Computed values

TiPt2Se4Te2 (P-3m1), +1% uniaxial strain along [11-20] by r2SCAN+D3(BJ) -> mean transverse strain -0.384 %